When HfRuNi4 (space group F-43m, #216) is calculated with PBEsol+DMFT, the maximum long-time d-shell magnetic moment in the paramagnetic phase is 0.362 μB, the largest instantaneous d-shell magnetic moment is 1.538 μB and the mass enhancement factor is 1.617.
When Sr4PdCuZn2 (space group P-6m2, #187) (on the lattice of Ba4PdCuZn2) is calculated with rVV10, the C33 is 10.29 GPa, the C44 is 2.74 GPa, the Voigt-Reuss-Hill Poisson ratio ν_VRH is 0.258, the speed of sound (longitudinal, polycrystalline) is 2.172 km s⁻¹, the aggregate shear-wave velocity V_S is 1.240 km s⁻¹ and the Debye temperature (elastic) is 122.8 K.
When Co2Cu3NiAl6 (space group Pm, #6) is calculated with PBEsol+DMFT, the maximum long-time d-shell magnetic moment in the paramagnetic phase is 0.215 μB, the largest instantaneous d-shell magnetic moment is 1.316 μB and the mass enhancement factor is 1.283.
When SrScAg2Ga2 (space group P-3m1, #164) (+2.25% uniaxial strain along [0001], other dimensions held) is calculated with hybrid DFT (HSE06), the near-Fermi-level density of states (DOS, window half-width ≈ 0.2 eV) is 0.376 states/eV per atom, the strain-induced change in total energy is 3.346 meV/atom and the longitudinal stress in uniaxial tension (+) or compression (−) is 2.043 GPa.
When Bi2VAlO6 (space group P4/mmm, #123) is calculated with DFT-PBEsol, the net magnetic moment μ is 0.17 μB per atom.
When Pb4H8N2S2 (space group C2/c, #15) is calculated with rVV10, the conduction-band effective mass is 0.64 m_e.
When Ba2IrRuIn4 (space group Amm2) is calculated with PET-OMat-S (machine-learned potential), the bulk modulus is 46 GPa.
When In2WO6 (space group I-42m) is calculated with DFT (LDA) (remark: without LO-TO splitting), the highest-frequency Γ mode without LO–TO splitting is 1010 cm-1.
When CuGaSi2O6 (space group R3) is calculated with DFT-PBEsol, the theoretical energy band gap is 0.35 eV.
We ran DFT (LDA) on Mn2Ti2CSi2 (space group I4/mmm, #139) (on the lattice of Mn2Zr2CSi2) and found that its near-Fermi-level density of states (DOS, window half-width ≈ 0.2 eV) is 0.834 states/eV per atom, its spin polarisation of the electronic states near the Fermi level is -8.39 % and its largest atomic spin magnetic moment is 1.014 μB.
We ran DFT (LDA) on TaAu5 (space group Cmmm, #65) and found that its near-Fermi-level density of states (DOS, window half-width ≈ 0.2 eV) is 0.716 states/eV per atom.
We ran PBEsol+DMFT on CrPt4Zn (space group P4/mmm, #123) (remark: not the ground state) and found that its maximum long-time d-shell magnetic moment in the paramagnetic phase is 1.427 μB, its largest instantaneous d-shell magnetic moment is 2.484 μB and its mass enhancement factor is 2.005.
When InMnVF6 (space group P312, #149) is calculated with DFT-PBEsol, the ΔE_f is -2.29 eV/atom.
We ran DFT-PBEsol on BiSb3Te6 (space group C2/c, #15) and found that its near-Fermi-level density of states (DOS, window half-width ≈ 0.4 eV) is 0.594 states/eV per atom.
We ran DFT (r2SCAN) on PbZn4Te5 (space group R-3m, #166) (at 2 GPa) (remark: doubtful) and found that its near-Fermi-level density of states (DOS, window half-width ≈ 0.2 eV) is 0.229 states/eV per atom.
We ran DFT (r2SCAN) on Pt2NiAg3 (space group C2/m, #12) and found that its theoretical energy band gap is 0.00 eV.